Simulation summary

[ωB97M-V/SMD//B3LYP-D4] the aqueous cleavage of the Si-N bond of Si(OH)3-N(SiH3)2 (a cluster model of silicon nitride) by H2PO4⁻, 3 further explicit waters, etchant at 1 mol/L, associative path (remark: this method missed its lab check): electronic energy of the pre-reaction complex with respect to the separated reactants = -59.3 kJ mol⁻¹, Eel(TS1, Si-O formation) − Eel(separated reactants) = -35.1 kJ mol⁻¹, electronic energy of INT1 (adduct) relative to the isolated reactants = -38.8 kJ mol⁻¹, electronic energy ΔE of the second TS (transfer of H) measured from the separated reactants = 0.1 kJ mol⁻¹, electronic energy of the adduct intermediate IM2 with respect to the separated reactants = -47.0 kJ mol⁻¹, electronic energy change from the separated reactants to transition state 3 (Si-N bond dissociation) = -44.3 kJ mol⁻¹
[ωB97M-V/SMD//B3LYP-D4] Ge-O bond breaking by H2O2(aq), without O-O scission, in GeO2 modeled as a Ge(OH)2F-OGe(OH)3 cluster, 3 further explicit waters, etchant at 1 mol/L, associative path (remark: this method missed its lab check): electronic energy of the pre-reaction complex with respect to the separated reactants = -65.7 kJ mol⁻¹, electronic energy of TS1 (Ge–O bond formation and H transfer) relative to the separated reactants = -44.5 kJ mol⁻¹, electronic energy of INT1 (adduct) relative to the isolated reactants = -55.6 kJ mol⁻¹, electronic energy ΔE of the second TS (transfer of H) measured from the separated reactants = -36.5 kJ mol⁻¹, electronic energy of the adduct intermediate IM2 with respect to the separated reactants = -42.9 kJ mol⁻¹, electronic energy change from the separated reactants to transition state 3 (Ge-O bond dissociation) = -36.9 kJ mol⁻¹
[ωB97M-V/SMD//B3LYP-D4] Si-O scission by HF(aq) in Si(OH)3-OZr(OH)3 (Zr silicate cluster), 3 further explicit waters, etchant at 1 mol/L, associative path (remark: this method missed its lab check; includes the metal's uptake of water; the metal may hold too few waters; forms with a further bridge, which can be much lower, were left out): electronic energy of the pre-reaction complex with respect to the separated reactants = -130.2 kJ mol⁻¹, electronic energy of TS1 (Si–F bond formation and H transfer) relative to the separated reactants = -72.9 kJ mol⁻¹, electronic energy ΔE of the addition intermediate referenced to the free reactants = -121.3 kJ mol⁻¹, electronic energy ΔE of the second TS (rupture of the Si–O bond) measured from the separated reactants = -89.0 kJ mol⁻¹, product complex (PC) electronic energy relative to infinitely separated reactants = -107.9 kJ mol⁻¹
[ωB97M-V/SMD//B3LYP-D4] the aqueous cleavage of the Si-N bond of Si(NH2)F2-N(SiH3)2 (a cluster model of silicon nitride) by water (helped by H3PO4), 3 further explicit waters, etchant at 1 mol/L, associative path (remark: this method missed its lab check): electronic energy of the pre-reaction complex with respect to the separated reactants = -25.9 kJ mol⁻¹, Eel(TS1, Si-O formation) − Eel(separated reactants) = -25.3 kJ mol⁻¹, electronic energy of INT1 (adduct) relative to the isolated reactants = -58.8 kJ mol⁻¹, electronic energy ΔE of the second TS (transfer of H) measured from the separated reactants = -58.8 kJ mol⁻¹, electronic energy of the adduct intermediate IM2 with respect to the separated reactants = -93.8 kJ mol⁻¹, electronic energy of TS3 (Si–O bond formation) relative to separated reactants = -73.6 kJ mol⁻¹
[ωB97M-V/SMD//B3LYP-D4] attack of aqueous F⁻, accompanied by NH4⁺, on SiGe (modeled by the Si(GeH3)(OH)2-GeH3 cluster) with rupture of the Si–Ge bond, 3 further explicit waters, etchant at 1 mol/L, its parts already together, associative path (remark: this method missed its lab check): electronic energy of the pre-reaction complex with respect to the separated reactants = -55.0 kJ mol⁻¹, Eel(TS1, Si-F formation) − Eel(separated reactants) = -33.3 kJ mol⁻¹, electronic energy of INT1 (adduct) relative to the isolated reactants = -50.2 kJ mol⁻¹, electronic energy ΔE of the second TS (rupture of the Si–Ge bond) measured from the separated reactants = -38.8 kJ mol⁻¹, electronic energy ΔE of intermediate 2 (after bond scission, with a new group bound to the centre) referenced to the free reactants = -51.4 kJ mol⁻¹, electronic energy of the third saddle point (H transfer) relative to the separated-reactant limit = -33.0 kJ mol⁻¹
[ωB97M-V/SMD//B3LYP-D4] aqueous cleavage of the Ge-N bond of Ge(OH)3-NHGeH3 (a cluster model of germanium oxynitride) by F⁻, 3 further explicit waters, etchant at 1 mol/L, associative path (remark: this method missed its lab check): electronic energy of the pre-reaction complex with respect to the separated reactants = -61.3 kJ mol⁻¹, Eel(TS1, Ge-F formation) − Eel(separated reactants) = -51.9 kJ mol⁻¹, electronic energy of INT1 (adduct) relative to the isolated reactants = -71.6 kJ mol⁻¹, electronic energy ΔE of the second TS (transfer of H) measured from the separated reactants = -29.9 kJ mol⁻¹, electronic energy of the adduct intermediate IM2 with respect to the separated reactants = -43.9 kJ mol⁻¹, electronic energy of the third saddle point (H transfer) relative to the separated-reactant limit = -33.7 kJ mol⁻¹
[ωB97M-V/SMD//B3LYP-D4] Si–Si backbond rupture by HF2⁻ in an aqueous medium at a Si(111) site modeled as a Si(OH)-Si corner of a Si10 cage with H termination, 3 further explicit waters, etchant at 1 mol/L, associative path (remark: this method missed its lab check): electronic energy of the pre-reaction complex with respect to the separated reactants = -45.5 kJ mol⁻¹, Eel(TS1, Si-F formation) − Eel(separated reactants) = -14.4 kJ mol⁻¹, electronic energy of INT1 (adduct) relative to the isolated reactants = -27.9 kJ mol⁻¹, electronic energy ΔE of intermediate 2 (after bond scission, with a new group bound to the centre) referenced to the free reactants = -17.0 kJ mol⁻¹, ΔE‡ of TS3 for 2 H transfers, measured from the separated reactants = 17.7 kJ mol⁻¹, product complex (PC) electronic energy relative to infinitely separated reactants = -112.7 kJ mol⁻¹
[ωB97M-V/SMD//B3LYP-D4] the aqueous cleavage of the Si-N bond of Si(OH)3-NHBH2 (a cluster model of SiBN) by HF2⁻, 3 further explicit waters, etchant at 1 mol/L, associative path (remark: this method missed its lab check): electronic energy of the pre-reaction complex with respect to the separated reactants = -58.2 kJ mol⁻¹, Eel(TS1, Si-F formation) − Eel(separated reactants) = -7.3 kJ mol⁻¹, electronic energy of INT1 (adduct) relative to the isolated reactants = -38.6 kJ mol⁻¹, electronic energy ΔE of the second TS (transfer of H) measured from the separated reactants = -5.1 kJ mol⁻¹, electronic energy of the adduct intermediate IM2 with respect to the separated reactants = -13.2 kJ mol⁻¹, electronic energy change from the separated reactants to transition state 3 (Si-N bond dissociation) = -9.1 kJ mol⁻¹
[ωB97M-V/SMD//B3LYP-D4] Si-C bond-breaking step in wet etching of low-k OSG (modeled by the Si(CH3)2(OH)-CH3 cluster) by aqueous F⁻, 3 further explicit waters, etchant at 1 mol/L, direct path with no adduct (remark: this method missed its lab check): electronic energy of the pre-reaction complex with respect to the separated reactants = -38.2 kJ mol⁻¹, electronic energy of the transition state relative to the separated reactants (Si-F forms, Si-C breaks and H transfer) = 121.7 kJ/mol, product complex (PC) electronic energy relative to infinitely separated reactants = -110.1 kJ mol⁻¹
[ωB97M-V/SMD//B3LYP-D4] wet-etch step in which H3PO4 in water breaks the Ga-As bond of the GaAs cluster model Ga(OH)2(H2O)-AsH2, 4 further explicit waters, etchant at 1 mol/L, a path on which the metal first binds the new group (remark: this method missed its lab check; includes the metal's uptake of water; the metal may hold too few waters): electronic energy of the pre-reaction complex with respect to the separated reactants = -100.2 kJ mol⁻¹, Eel(TS1, Ga-O formation) − Eel(separated reactants) = -64.6 kJ mol⁻¹, first-intermediate electronic energy (after the metal binds a new group other than water, before bond cleavage) referenced to the reactants at infinite separation = -112.9 kJ mol⁻¹, electronic energy of TS2 (2 H transfers) relative to the separated reactants = -22.9 kJ mol⁻¹, ΔEel of INT2 vs. separated reactants (scissile bond intact, new non-aqua ligand on the metal) = -67.7 kJ mol⁻¹, electronic energy change from the separated reactants to transition state 3 (Ga-As bond dissociation) = -65.2 kJ mol⁻¹
[ωB97M-V/SMD//B3LYP-D4] aqueous cleavage of the Si-N bond of Si(NHSiH3)2F-NHSiH3 (a cluster model of silicon nitride) by water (helped by NH4⁺), 3 further explicit waters, etchant at 1 mol/L, associative path (remark: this method missed its lab check): electronic energy of the pre-reaction complex with respect to the separated reactants = -31.7 kJ mol⁻¹, Eel(TS1, Si-O formation) − Eel(separated reactants) = -14.0 kJ mol⁻¹, electronic energy of INT1 (adduct) relative to the isolated reactants = -28.7 kJ mol⁻¹, electronic energy ΔE of the second TS (transfer of H) measured from the separated reactants = 9.8 kJ mol⁻¹, electronic energy of the adduct intermediate IM2 with respect to the separated reactants = -7.2 kJ mol⁻¹, electronic energy of INT3 (adduct) relative to the separated reactants = -1.8 kJ mol⁻¹
[ωB97M-V/SMD//B3LYP-D4] aqueous cleavage of the Si-O bond of Si(OSiH3)2(SiH3)-OSiH3 (a cluster model of silicon's native oxide) by HF with H3O⁺, 3 further explicit waters, etchant at 1 mol/L, its parts already together, associative path (remark: this method missed its lab check): electronic energy of the pre-reaction complex with respect to the separated reactants = -28.9 kJ mol⁻¹, ΔE_elec of TS1 (Si–F formation, 3 H transfers) vs. separated reactants = -6.5 kJ mol⁻¹, electronic energy of INT1 (adduct) relative to the isolated reactants = -32.4 kJ mol⁻¹, electronic energy of the adduct intermediate IM2 with respect to the separated reactants = -32.5 kJ mol⁻¹, electronic energy ΔE of the second TS (rupture of the Si–O bond) measured from the separated reactants = -24.1 kJ mol⁻¹, product complex (PC) electronic energy relative to infinitely separated reactants = -50.8 kJ mol⁻¹
[ωB97M-V/SMD//B3LYP-D4] aqueous cleavage of the Ga-O bond of Ga(OH)2(H2O)-OIn(OH)2(H2O) (a cluster model of an oxide of In, Ga, Zn or Sn, such as IGZO or ITO) by HF with H3O⁺, 3 further explicit waters, etchant at 1 mol/L, its parts already together, a path on which the metal first binds the new group (remark: this method missed its lab check; includes the metal's uptake of water; the metal may hold too few waters; forms with a further bridge, which can be much lower, were left out): electronic energy of the pre-reaction complex with respect to the separated reactants = -186.3 kJ mol⁻¹, Eel(TS1, Ga-F formation) − Eel(separated reactants) = -137.2 kJ mol⁻¹, first-intermediate electronic energy (after the metal binds a new group other than water, before bond cleavage) referenced to the reactants at infinite separation = -205.8 kJ mol⁻¹, electronic energy ΔE of the second TS (transfer of H) measured from the separated reactants = -131.3 kJ mol⁻¹, ΔEel of INT2 vs. separated reactants (scissile bond intact, new non-aqua ligand on the metal) = -136.5 kJ mol⁻¹, ΔEel(TS3, Ga–O cleavage + H transfer) vs. separated reactants = -134.2 kJ mol⁻¹
[ωB97M-V/SMD//B3LYP-D4] the aqueous cleavage of the Si-O bond of Si(CH(CH3)2)(OH)2-OSiH3 (a cluster model of a low-k film or a silane's monolayer) by F⁻, 3 further explicit waters, etchant at 1 mol/L, associative path (remark: this method missed its lab check): electronic energy of the pre-reaction complex with respect to the separated reactants = -59.1 kJ mol⁻¹, Eel(TS1, Si-F formation) − Eel(separated reactants) = -25.3 kJ mol⁻¹, electronic energy ΔE of the addition intermediate referenced to the free reactants = -37.6 kJ mol⁻¹, electronic energy ΔE of the second TS (rupture of the Si–O bond) measured from the separated reactants = -13.9 kJ mol⁻¹, product complex (PC) electronic energy relative to infinitely separated reactants = -35.9 kJ mol⁻¹
[ωB97M-V/SMD//B3LYP-D4] aqueous cleavage of the Si-O bond of Si(OSi(OH)3)(OH)2-OSi(OH)3 (a cluster model of SiO2) by water, 3 further explicit waters, in pure water, associative path (remark: this method missed its lab check): electronic energy of the pre-reaction complex with respect to the separated reactants = -63.7 kJ mol⁻¹, ΔE_elec of TS1 (Si–O formation, 2 H transfers) vs. separated reactants = 8.6 kJ mol⁻¹, electronic energy of INT1 (adduct) relative to the isolated reactants = 4.9 kJ mol⁻¹, electronic energy ΔE of the second TS (transfer of H) measured from the separated reactants = 20.5 kJ mol⁻¹, electronic energy of the adduct intermediate IM2 with respect to the separated reactants = 9.7 kJ mol⁻¹, product complex (PC) electronic energy relative to infinitely separated reactants = -45.0 kJ mol⁻¹
[ωB97M-V/SMD//B3LYP-D4] Ge(GeH3)2F-H oxidation at the Ge-H bond (Ge cluster model, oxidant: HO2⁻, solvent: water), 3 further explicit waters, etchant at 1 mol/L, multistep oxidation (remark: this method missed its lab check): electronic energy of the pre-reaction complex with respect to the separated reactants = -36.4 kJ mol⁻¹, electronic energy ΔE of the addition intermediate referenced to the free reactants = -76.2 kJ mol⁻¹, product complex (PC) electronic energy relative to infinitely separated reactants = -448.8 kJ mol⁻¹
[ωB97M-V/SMD//B3LYP-D4] aqueous cleavage of the Si-N bond of Si(OH)2-NH in the ring Si(OH)2NH(SiH2NH) (a cluster model of silicon nitride) by F⁻, 3 further explicit waters, etchant at 1 mol/L, associative path (remark: this method missed its lab check): electronic energy of the pre-reaction complex with respect to the separated reactants = -53.0 kJ mol⁻¹, Eel(TS1, Si-F formation) − Eel(separated reactants) = -37.3 kJ mol⁻¹, electronic energy ΔE of the addition intermediate referenced to the free reactants = -66.4 kJ mol⁻¹, E_elec of transition state TS2 (Si–N cleavage with 2-fold H transfer) relative to the sum of the isolated reactant energies = -53.7 kJ mol⁻¹, product complex (PC) electronic energy relative to infinitely separated reactants = -143.0 kJ mol⁻¹
[ωB97M-V/SMD//B3LYP-D4] aqueous cleavage of the Si-N bond of Si(OH)3-N(SiH3)2 (a cluster model of silicon nitride) by NH2OH (by its O), 3 further explicit waters, etchant at 1 mol/L, associative path (remark: this method missed its lab check): electronic energy of the pre-reaction complex with respect to the separated reactants = -53.3 kJ mol⁻¹, Eel(TS1, Si-O formation) − Eel(separated reactants) = -20.1 kJ mol⁻¹, electronic energy of INT1 (adduct) relative to the isolated reactants = -34.9 kJ mol⁻¹, electronic energy ΔE of the second TS (transfer of H) measured from the separated reactants = 19.2 kJ mol⁻¹, electronic energy of the adduct intermediate IM2 with respect to the separated reactants = -16.9 kJ mol⁻¹, electronic energy change from the separated reactants to transition state 3 (Si-N bond dissociation) = -14.1 kJ mol⁻¹
[ωB97M-V/SMD//B3LYP-D4] the aqueous cleavage of the Ge-Ge bond of GeH(GeH3)(OH)-GeH3 (a cluster model of germanium) by water, 3 further explicit waters, in pure water, direct path with no adduct (remark: this method missed its lab check): electronic energy of the pre-reaction complex with respect to the separated reactants = -37.3 kJ mol⁻¹, electronic energy of the first transition state relative to the separated reactants (Ge-O forms and Ge-Ge breaks) = 105.7 kJ/mol, ΔEel(INT, bond cleaved, new group on the central atom) vs. separated reactants = 89.4 kJ mol⁻¹, electronic energy ΔE of the second TS (transfer of H) measured from the separated reactants = 91.7 kJ mol⁻¹, product complex (PC) electronic energy relative to infinitely separated reactants = -26.0 kJ mol⁻¹
[ωB97M-V/SMD//B3LYP-D4] aqueous-phase scission of the Si-O linkage by H3PO4 in the Si(CH3)3-OH cluster representing a low-κ SiCOH dielectric, 3 further explicit waters, etchant at 1 mol/L, direct path with no adduct (remark: this method missed its lab check): electronic energy of the pre-reaction complex with respect to the separated reactants = -40.1 kJ mol⁻¹, product complex (PC) electronic energy relative to infinitely separated reactants = -59.3 kJ mol⁻¹
[ωB97M-V/SMD//B3LYP-D4] Ge–H bond cleavage by F⁻ in the germanium cluster model Ge(GeH3)3–H in aqueous solution, 3 further explicit waters, etchant at 1 mol/L, direct path with no adduct (remark: this method missed its lab check): electronic energy of the pre-reaction complex with respect to the separated reactants = -25.2 kJ mol⁻¹, electronic energy of the transition state relative to the separated reactants (Ge-F forms, Ge-H breaks and H transfer) = 124.3 kJ/mol, product complex (PC) electronic energy relative to infinitely separated reactants = 26.8 kJ mol⁻¹
[ωB97M-V/SMD//B3LYP-D4] SiH(OH)2–OSiH3 + OH⁻ reaction in water (Si–O cleavage, cluster model of HSQ), 3 further explicit waters, etchant at 1 mol/L, associative path (remark: this method missed its lab check): electronic energy of the pre-reaction complex with respect to the separated reactants = -90.4 kJ mol⁻¹, Eel(TS1, Si-O formation) − Eel(separated reactants) = -35.6 kJ mol⁻¹, electronic energy ΔE of the addition intermediate referenced to the free reactants = -78.8 kJ mol⁻¹, electronic energy ΔE of the second TS (rupture of the Si–O bond) measured from the separated reactants = -60.6 kJ mol⁻¹, product complex (PC) electronic energy relative to infinitely separated reactants = -91.1 kJ mol⁻¹
[ωB97M-V/SMD//B3LYP-D4] wet-etch step in which HCl in water breaks the Sn-O bond of the SnO2 cluster model Sn(OH)3-OSn(OH)3, 3 further explicit waters, etchant at 1 mol/L, its parts already together, a path on which the metal first binds the new group (remark: this method missed its lab check; includes the metal's uptake of water; the metal may hold too few waters; forms with a further bridge, which can be much lower, were left out): electronic energy of the pre-reaction complex with respect to the separated reactants = -171.8 kJ mol⁻¹, electronic energy of TS1 (Sn–Cl bond formation and H transfer) relative to the separated reactants = -153.2 kJ mol⁻¹, ΔEel of the intermediate vs. separated reactants (scissile bond intact, new non-aqua ligand on the metal) = -204.0 kJ mol⁻¹, electronic energy ΔE of the second TS (rupture of the Sn–O bond) measured from the separated reactants = -162.2 kJ mol⁻¹, product complex (PC) electronic energy relative to infinitely separated reactants = -172.6 kJ mol⁻¹
[ωB97M-V/SMD//B3LYP-D4] aqueous cleavage of the Si-Cl bond of Si(SiH3)3-Cl (a cluster model of silicon after a halogen's etch) by HO2⁻ (keeping its O-O bond), 3 further explicit waters, etchant at 1 mol/L, associative path (remark: this method missed its lab check): electronic energy of the pre-reaction complex with respect to the separated reactants = -19.5 kJ mol⁻¹, electronic energy ΔE of the addition intermediate referenced to the free reactants = -59.4 kJ mol⁻¹, electronic energy of the second transition state (Si–Cl bond breaking with hydrogen transfer) with respect to the isolated reactants = -41.1 kJ mol⁻¹, product complex (PC) electronic energy relative to infinitely separated reactants = -117.6 kJ mol⁻¹